Computed values

At the r2SCAN level, Y3Nb2Si3 in P63/mcm shows a ρ_calc of 5.47 g/cm3, a formation energy ΔEcp relative to the most competing phases of 115 meV per atom, a cohesive energy (E_coh) of 5.56 eV per atom and a DOS at the Fermi level of 0.49 per eV per atom. At the r2SCAN+rVV10 level, Al4As2Se3 in Imm2 shows a ρ_calc of 3.81 g/cm3, a formation energy ΔEcp relative to the most competing phases of 7 meV per atom and a cohesive energy (E_coh) of 4.06 eV per atom. At the r2SCAN+rVV10 level, Rb2In2S5 in C2/c shows a ρ_calc of 3.37 g/cm3 and a cohesive energy (E_coh) of 3.43 eV per atom. At the PBE level, Zr2Be2I in P-6m2 shows a ρ_calc of 6.02 g/cm3, a formation energy ΔEcp relative to the most competing phases of 46 meV per atom, a cohesive energy (E_coh) of 4.57 eV per atom and a DOS at the Fermi level of 0.86 per eV per atom. According to r2SCAN, GaHf2N3 in P21/m has a ρ_calc of 8.45 g/cm3 and a cohesive energy (E_coh) of 6.33 eV per atom. At the r2SCAN level, Y3CNF2 in R3m shows a ρ_calc of 5.32 g/cm3, a formation energy ΔEcp relative to the most competing phases of 35 meV per atom and a cohesive energy (E_coh) of 6.24 eV per atom. Experimentally, YSi2 (P6/mmm) has a density of 4.265 g/cm³ (hexagonal, X-ray). At the PBE level, AlB2-type YSi2 shows a ρ_calc of 4.18 g/cm3, a formation energy ΔEcp relative to the most competing phases of 90 meV per atom, a cohesive energy (E_coh) of 4.97 eV per atom and a DOS at the Fermi level of 0.68 per eV per atom. According to PBE, K2Th5Si12 in Immm has a ρ_calc of 6.13 g/cm3, a formation energy ΔEcp relative to the most competing phases of 41 meV per atom, a cohesive energy (E_coh) of 5.09 eV per atom and a DOS at the Fermi level of 0.55 per eV per atom. According to r2SCAN, Nb3V2GeSi2 in Cmcm has a ρ_calc of 7.08 g/cm3, a formation energy ΔEcp relative to the most competing phases of 16 meV per atom, a cohesive energy (E_coh) of 5.87 eV per atom and a DOS at the Fermi level of 0.57 per eV per atom. At the r2SCAN level, Ba2Pd3Tl in R-3m shows a ρ_calc of 9.24 g/cm3, a formation energy ΔEcp relative to the most competing phases of 108 meV per atom, a cohesive energy (E_coh) of 3.59 eV per atom and a DOS at the Fermi level of 0.60 per eV per atom. At the r2SCAN level, Al2Hf5N8 in P-3m1 shows a ρ_calc of 10.31 g/cm3, a formation energy ΔEcp relative to the most competing phases of 120 meV per atom, a cohesive energy (E_coh) of 6.86 eV per atom and a DOS at the Fermi level of 0.10 per eV per atom. According to r2SCAN+rVV10, Cu2As4S3Cl2 in P21/m has a ρ_calc of 4.05 g/cm3, a formation energy ΔEcp relative to the most competing phases of 33 meV per atom and a cohesive energy (E_coh) of 3.30 eV per atom.